Calculated properties

Compound; Method; Remark; GB energy [J/m^2]
β-Sn (101)[010] symmetric tilt grain boundary; RPBE; "the same calculation in r2SCAN missed its lab check; may depend on the cell's size; sensitive to the k-points"; 0.055